DFT results

We ran r²SCAN on rhombohedral Ca3SiO5 (R3m) and found that its average partial charge on calcium by Bader partitioning is 1.58 e, its average partial charge on silicon by Bader partitioning is 3.30 e and its average partial charge on oxygen by Bader partitioning is -1.61 e.

When MgSn2Te4 (C2/m, no. 12) is calculated with r2SCAN+rVV10, the heat of formation is -0.42 eV/atom.

We ran r²SCAN on CaMgCu (P-62m, no. 189) and found that its EFG tensor eigenvalue Vzz for Ca is -0.64 ×10²¹ V/m², its electric field gradient asymmetry η at the calcium nucleus is 0.30, its modulus of the calcium nuclear quadrupole coupling e²Qq/h is 0.627 MHz, its highest-frequency Ca NQR line is 0.133 MHz, its EFG tensor eigenvalue Vzz for Mg is -0.52 ×10²¹ V/m² and its electric field gradient asymmetry η at the magnesium nucleus is 0.69.

We ran r2SCAN+rVV10 on FrRb4Br5 (Immm, no. 71) and found that its electron effective mass is 0.38 mₑ.

We ran r²SCAN on the 119Sn Mössbauer spectrum of Sn3W(PO4)6 (R3, no. 146) and found that its mean isomer shift δ with respect to CaSnO3 or SnO2 is -0.37 mm/s.

When Ca6Bi2NS (Fm-3m, no. 225) is calculated with r2SCAN+rVV10, the closest Ca–N contact distance is 2.38 Å, the closest Ca–S contact distance is 2.70 Å and the closest Ca–Bi contact distance is 3.59 Å.

We ran r2SCAN+rVV10 on Ag3ReBr2Cl6 (C2/m) and found that its 3p orbital population per Cl atom (occupied states) is 5.4 and its occupied Cl 3p band center relative to the Fermi level is -3.55 eV.

We ran r2SCAN+rVV10 on NiRh3Se8 (C2/m, no. 12) and found that its ρλ along the worst axis is 24.4 ×10⁻¹⁶ Ω m².

When Y2MgF8 (C2/m, no. 12) is calculated with r²SCAN, the 44 component of the elastic stiffness tensor in Voigt notation is 34.9 GPa, the 55 component of the elastic stiffness tensor in Voigt notation is 75.9 GPa, the 66 component of the elastic stiffness tensor in Voigt notation is 25.4 GPa, the 15 component of the elastic stiffness tensor in Voigt notation is -24.8 GPa, the 25 component of the elastic stiffness tensor in Voigt notation is 24.7 GPa and the 35 component of the elastic stiffness tensor in Voigt notation is 7.2 GPa.

When Au5In2 (C2/c, no. 15) is calculated with r²SCAN, the 5d orbital population per Au atom (occupied states) is 9.7, the occupied Au 5d band center relative to the Fermi level is -4.68 eV, the 5s orbital population per In atom (occupied states) is 1.3, the occupied In 5s band center relative to the Fermi level is -6.06 eV, the 5p orbital population per In atom (occupied states) is 2.4 and the occupied In 5p band center relative to the Fermi level is -4.15 eV.

We ran r²SCAN on K2Tl2OsO6 (C2/m, no. 12) and found that its electron effective mass is 0.75 mₑ.

When CsNbOBr4 (C2) is calculated with r2SCAN+rVV10, the electron effective mass is 3.60 mₑ.